Simulation summary

| formula | space group | system | functional | result |
|---|---|---|---|---|
| ordered CdS0.8Te0.2 | #82 | - | r²SCAN | cell volume per atom 27.2 Å3/atom |
| BaAl2Hf2O8 | #147 | lattice parameters set to BaAl2Ti2O8 values | r²SCAN | Debye characteristic temperature from elastic data 254.7 K |
| Ba4SrMgN2Bi2 | #65 | - | HSE | heat of formation -0.84 eV per atom |
| RbKCdTe | #216 | - | optB88-vdW | m_h* (harmonic average over directions) 0.461 m_0; isotropic shear modulus μ (Hill approximation) 10.80 GPa; Young's modulus E in the Hill approximation 27.27 GPa; elastic constant C11 28.40 GPa; elastic constant C12 14.51 GPa |
| Zn2HfPbO6 | #146 | - | HSE | calculated VBM–CBM gap 2.56 eV |
| tin diselenide | #166 | - | r2SCAN+D3(BJ) | incompressibility 31 GPa |
| PtBi2SnO6 | #146 | - | DFT-LDA | heat of formation -1.32 eV per atom |
| CaNaAuGeS4 | #5 | (010) plane strained biaxially by -4.5% | sX-LDA | calculated E_g^dir 2.216 eV |
| C6H6IP | #11 | -0.8% uniaxial deformation along [010] | r2SCAN+D3(BJ) | calculated E_g^dir 3.050 eV |
| YFe2GeP | #107 | +1.2% uniaxial deformation along [110] | GGA-PBEsol | cell volume per atom 14.5 Å3/atom |
| Co10CuPd | #8 | - | GGA-PBEsol | magnetic moment 1.34 Bohr magnetons per atom |
| LaIrSbO6 | P312 | - | MS1 | near-Fermi-level density of states (DOS, window half-width ≈ 0.4 eV) 0.434 states/eV per atom; spin polarisation near the Fermi level -58.82 %; maximum site-projected spin moment 0.657 μ_B |